First-principles data

Na3AlF6 [I4/mmm, no. 139]; HSE06; calculated minimum direct energy gap: 7.371 eV
Mg2SeS [P-4m2, no. 115], uniaxial strain ε = -2% along [100]; GLLB-SC; effective mass of electrons: 0.29 m₀
Sr2Mo2CP2 [C2/m], +2% biaxial strain in the (100) plane; LDA; near-Fermi-level density of states (DOS, window half-width ≈ 0.2 eV): 0.728 states/eV per atom
B3 BeTe; GAM; direction-averaged hole mass m_h (harmonic mean): 0.281 m₀
Ta5Ru [Cmmm]; rVV10; near-Fermi-level density of states (DOS, window half-width ≈ 0.2 eV): 0.818 states/eV per atom
C7H8As2O2 [Cc, no. 9]; AK13 (remark: doubtful); effective mass of electrons: 0.91 m₀
In2CS [I-42d, no. 122], [110] axis strained by +4.5%, remaining dimensions unchanged; GLLB-SC; direction-averaged hole mass m_h (harmonic mean): 0.191 m₀
γ-CsPbI3 [Pnma, no. 62]; r2SCAN; calculated minimum direct energy gap: 2.920 eV
HfZrIr2Co2In2 [P-4m2, no. 115], (001) biaxial strain, ε_∥ = -2.4%, ε_⊥ = 0; PBEsol (remark: doubtful); total energy per atom referenced to zero strain: 25.35 meV atom⁻¹
Ge3S4Te2 [P3m1, no. 156], under biaxial strain of +0.5% in the (0001) plane; r2SCAN+D3(BJ) (remark: doubtful); c-axis length: 19.27 Å
Mo5Ni6Al [Immm, no. 71]; BLYP (remark: doubtful: it includes the strain energy of another functional's geometry); formation energy: -0.02 eV atom⁻¹
InAlWO6 [P-31c, no. 163], (11-20) biaxial strain, ε_∥ = +2.4%, ε_⊥ = 0; r2SCAN (remark: doubtful); direction-averaged hole mass m_h (harmonic mean): 2.031 m₀